With r²SCAN, we obtain for Ag1 Al1 La2 (Pmm2) a cell volume per atom of 26.7 Å³/atom.
With r²SCAN, we obtain for Ag1 Cs1 F6 Pb1 (P312) a cell volume per atom of 22.5 Å³/atom.
With r2SCAN+U, we obtain for Ba1 La1 O6 Sr1 W1 (P-1) a cell volume per atom of 15.6 Å³/atom.
With r²SCAN, we obtain for Ba1 H1 Li2 Sb1 (Cmcm) a cell volume per atom of 21.6 Å³/atom.
Calculations on WTe2I (Pmmn) with r2SCAN+rVV10 yield a cell volume per atom of 29.7 Å³/atom.
Calculations on As1 N1 (Cm) with r2SCAN+rVV10 yield a cell volume per atom of 23.6 Å³/atom.
Calculations on Bi1 F11 Y2 (Ibam) with r²SCAN yield a cell volume per atom of 15.5 Å³/atom.
Calculations on Ce1 Cs4 S8 Th3 (R-3m) with r2SCAN+rVV10 yield a cell volume per atom of 30.4 Å³/atom.
Calculations on Ba1 Cu1 Te2 (I-4m2) with r2SCAN+rVV10 yield a cell volume per atom of 29.9 Å³/atom.
Calculations on K3AgMn2Cl8 (P-3m1) with r2SCAN+U+rVV10 yield a cell volume per atom of 28.4 Å³/atom.
With r²SCAN, we obtain for Mn1 Se2 Ti6 (P-62m) a cell volume per atom of 15.7 Å³/atom.
Calculations on Cr2 Fe1 O8 Tl1 (C2/m) with r2SCAN+U yield a cell volume per atom of 15.6 Å³/atom.
With r²SCAN, we obtain for In2 Sr3 (C2/c) a cell volume per atom of 37.0 Å³/atom.
Calculations on In1 Mg1 Zn2 (P4/mmm) with r²SCAN yield a cell volume per atom of 18.4 Å³/atom.
With r2SCAN+rVV10, we obtain for Ba1 Ca3 S4 (P4/mmm) a cell volume per atom of 25.7 Å³/atom.
With r²SCAN, we obtain for Al2 Ni4 Sr3 (C2/m) a cell volume per atom of 21.4 Å³/atom.